formula; system; functional; remark; result
underdense amorphous InGaZnO4 of density 5.53 g/cm³; "Ga atom (bonded to 4 O; 3.37 Å from the defect) at interstitial H (charge -1; as a hydroxyl; nearest metals Ga at 2.4 Å, Zn at 2.5 Å, In at 3.1 Å, Ga at 3.4 Å and Zn at 3.6 Å)"; HSE06 on r2SCAN geometries; "such values missed their lab check; a learned potential made the glass; metals trap two of the electrons, and in HSE06 such forms are almost never as stable as charge +1; includes a lasting rearrangement of the glass"; quadrupole coupling C_Q of ⁷¹Ga 16.3 MHz
non-crystalline Ga2O3; "Ga atom (bonded to 4 O; 2.58 Å from the defect) at an O vacancy holding one H (charge +1; as H on metal; the missing O was bonded to 3 Ga; nearest metals Ga at 1.7 Å, Ga at 2.5 Å, Ga at 2.6 Å, Ga at 3.6 Å and Ga at 3.6 Å)"; HSE06 on r2SCAN geometries; "such values missed their lab check; a learned potential made the glass; includes a lasting rearrangement of the glass"; quadrupole coupling C_Q of ⁷¹Ga 18.1 MHz
amorphous indium gallium zinc oxide with an atomic ratio of In:Ga:Zn = 1:2:1; "Ga atom (bonded to 4 O; 3.05 Å from the defect) at interstitial H (charge +1; as a hydroxyl; nearest metals Zn at 2.4 Å, In at 2.6 Å, In at 2.6 Å, Ga at 2.9 Å and Ga at 3.0 Å)"; r²SCAN; "such values missed their lab check; a learned potential made the glass"; "quadrupole coupling C_Q of ⁷¹Ga 13.3 MHz; field-gradient asymmetry η 0.59"
amorphous In-Ga-Zn oxide (In:Ga:Zn = 1:3:2); "Ga atom (bonded to 4 O; 3.98 Å from the defect) at interstitial H (charge -1; as H on metal; nearest metals Ga at 1.5 Å, Zn at 2.5 Å, In at 2.5 Å, Ga at 3.0 Å and Zn at 3.4 Å)"; LAK on r2SCAN geometries; "such values missed their lab check; a learned potential made the glass; usually not the lowest form at this charge"; quadrupole coupling C_Q of ⁷¹Ga -15.4 MHz
amorphous indium gallium zinc oxide with an atomic ratio of In:Ga:Zn = 2:1:2; "Ga atom (bonded to 4 O; 3.77 Å from the defect) at an O vacancy holding one H (charge -1; as H on metal; the missing O was bonded to 1 In, 1 Ga and 1 Zn; nearest metals Ga at 1.8 Å, Zn at 2.0 Å, In at 2.5 Å, Zn at 3.0 Å and Zn at 3.3 Å)"; r²SCAN; "such values missed their lab check; a learned potential made the glass; it may ionize in a larger cell; metals trap two of the electrons, and in HSE06 such forms are almost never as stable as charge +1; includes a lasting rearrangement of the glass"; "quadrupole coupling C_Q of ⁷¹Ga -21.6 MHz; field-gradient asymmetry η 0.10"
amorphous indium gallium zinc oxide with an atomic ratio of In:Ga:Zn = 1:1:2; "Ga atom (bonded to 4 O; 3.42 Å from the defect) at an O vacancy (charge +2; the missing O was bonded to 2 In and 2 Zn; nearest metals Zn at 2.0 Å, In at 2.4 Å, In at 2.4 Å, Zn at 3.0 Å and Ga at 3.4 Å)"; r²SCAN; "such values missed their lab check; a learned potential made the glass; includes a lasting rearrangement of the glass"; "quadrupole coupling C_Q of ⁷¹Ga -12.2 MHz; field-gradient asymmetry η 0.84"
amorphous indium gallium zinc oxide with an atomic ratio of In:Ga:Zn = 2:1:1; "Ga atom (bonded to 4 O; 2.77 Å from the defect) at an O vacancy (charge +2; the missing O was bonded to 1 In, 1 Ga and 2 Zn; nearest metals Zn at 1.9 Å, In at 2.4 Å, Zn at 2.8 Å, Ga at 2.8 Å and Ga at 3.6 Å)"; r²SCAN; "such values missed their lab check; a learned potential made the glass; includes a lasting rearrangement of the glass"; "quadrupole coupling C_Q of ⁷¹Ga 18.4 MHz; field-gradient asymmetry η 0.13"
amorphous indium gallium zinc oxide with an atomic ratio of In:Ga:Zn = 1:3:6; "Ga atom (bonded to 4 O; 3.64 Å from the defect) at an O vacancy holding two H (charge 0; as two H on metals; the missing O was bonded to 1 Ga and 3 Zn; nearest metals Zn at 2.0 Å, Zn at 2.1 Å, Ga at 2.6 Å, Zn at 2.8 Å and Zn at 3.3 Å)"; LAK on r2SCAN geometries; "such values missed their lab check; a learned potential made the glass"; quadrupole coupling C_Q of ⁷¹Ga -23.4 MHz
amorphous Ga-Zn oxide (Ga:Zn = 2:1); "Ga atom (bonded to 4 O; 2.41 Å from the defect) at an O vacancy holding one H (charge +1; as H on metal; the missing O was bonded to 3 Ga; nearest metals Ga at 1.9 Å, Ga at 2.4 Å, Ga at 2.6 Å, Ga at 3.0 Å and Zn at 3.3 Å)"; LAK on r2SCAN geometries; "such values missed their lab check; a learned potential made the glass; includes a lasting rearrangement of the glass"; quadrupole coupling C_Q of ⁷¹Ga 28.0 MHz
amorphous indium gallium zinc oxide with an atomic ratio of In:Ga:Zn = 3:2:1; "Ga atom (bonded to 5 O; 2.80 Å from the defect) at interstitial H (charge -1; as a hydroxyl; nearest metals Zn at 2.3 Å, Ga at 2.5 Å, In at 2.7 Å, In at 2.7 Å and In at 2.7 Å)"; LAK on r2SCAN geometries; "such values missed their lab check; a learned potential made the glass; it may ionize in a larger cell; metals trap two of the electrons, and in HSE06 such forms are almost never as stable as charge +1; includes a lasting rearrangement of the glass"; quadrupole coupling C_Q of ⁷¹Ga 16.4 MHz
amorphous GaZnO_x (Ga/Zn = 1/1); Ga atom (bonded to 4 O at 1.88 to 1.89 Å), defect-free, quenched sample 1; r2SCAN with semicore states; "such values missed their lab check; a learned potential made the glass"; quadrupole coupling C_Q of ⁷¹Ga 14.1 MHz
amorphous indium gallium zinc oxide with an atomic ratio of In:Ga:Zn = 4:2:3; "Ga atom (bonded to 4 O; 3.74 Å from the defect) at interstitial H (charge -1; as a hydroxyl; nearest metals Zn at 2.6 Å, In at 2.6 Å, In at 2.7 Å, Ga at 2.8 Å and Ga at 3.1 Å)"; LAK on r2SCAN geometries; "such values missed their lab check; a learned potential made the glass; it may ionize in a larger cell; metals trap two of the electrons, and in HSE06 such forms are almost never as stable as charge +1"; quadrupole coupling C_Q of ⁷¹Ga 19.4 MHz
amorphous indium gallium zinc oxide with an atomic ratio of In:Ga:Zn = 1:4:1; "Ga atom (bonded to 4 O; 3.23 Å from the defect) at interstitial H (charge -1; as H on metal; nearest metals Ga at 1.6 Å, Ga at 2.9 Å, Ga at 3.1 Å, In at 3.2 Å and In at 3.2 Å)"; HSE06 on r2SCAN geometries; "such values missed their lab check; a learned potential made the glass; usually not the lowest form at this charge; includes a lasting rearrangement of the glass; the sign means little, as η is near 1"; quadrupole coupling C_Q of ⁷¹Ga -12.4 MHz